First-principles data

rev-vdW-DF2 run on Hf(N(CH3)2)2CpN adsorbed on Hf/N-terminated HfN(100) finished: longest C-C bond length within the adsorbate = 1.42 Å